First-principles data

Crystal & Space group & Case & Theory & Remark & Formation energy E$_{f}$ [eV] \\
\hline
HfZrC & P3m1 & neutral carbon vacancy, 27-atom cell, from the pure elements & r²SCAN & - & 2.9 \\
Mg2Pt4AlSi3 & P-4m2 & neutral Pt-on-Mg antisite, 40-atom cell, from the pure elements & LDA & doubtful: it includes the strain energy of another functional's geometry & 0.8 \\
Pd$_{3}$Ni$_{3}$Ag$_{2}$Sn$_{4}$ & P2/m & neutral silver vacancy (site 2 of 2), 24-atom cell, from the pure elements & r²SCAN+rVV10 & doubtful: it includes the strain energy of another functional's geometry & 0.5 \\
Ge3Sb2Se2Te4 & Cm & neutral Te vacancy (site 2 of 4), 33-atom cell, from the pure elements & rVV10 & doubtful: it relaxed to a cell whose proportions differ from the given one's by over 8% & 1.3 \\
Mg$_{2}$Y$_{3}$Au$_{3}$Zn & Cm & neutral antisite yttrium on the magnesium sublattice, 27-atom cell, from the pure elements & HSE06 & doubtful: it includes the strain energy of another functional's geometry & 0.5 \\
Ta$_{2}$NbN$_{3}$ & P6$_{3}$/mmc & neutral nitrogen vacancy (next to 3 Nb and 3 Ta), 48-atom cell, from the pure elements & PBEsol & - & 3.6 \\
Ti2AlO & P63/mmc & neutral Ti vacancy, 32-atom cell, from the pure elements & rSCAN & doubtful: it includes the strain energy of another functional's geometry & 2.1 \\
RbAgZnS$_{2}$ & Cmme & neutral antisite sulfur on the silver sublattice, 40-atom cell, from the pure elements & TM & doubtful: it includes the strain energy of another functional's geometry & 0.8 \\
Ba$_{4}$Ag$_{3}$Ga & Pmm2 & neutral silver vacancy (site 1 of 3), 32-atom cell, from the pure elements & HSE06 & doubtful: it includes the strain energy of another functional's geometry & 0.6 \\
Pd2Ag5 & C2/m & neutral Pd-on-Ag antisite (site 1 of 3), 28-atom cell, Ag-rich & HSE06 & doubtful: it includes the strain energy of another functional's geometry & 0.1 \\
Ru$_{3}$Pd$_{2}$Ni$_{3}$Ge$_{8}$ & Pm & neutral ruthenium self-interstitial, 32-atom cell, from the pure elements & r²SCAN+rVV10 & - & 2.8 \\
IrCoGa$_{2}$ & Fm$\bar{3}$m & neutral antisite iridium on the cobalt sublattice, 32-atom cell, from the pure elements & r²SCAN & - & -0.4 \\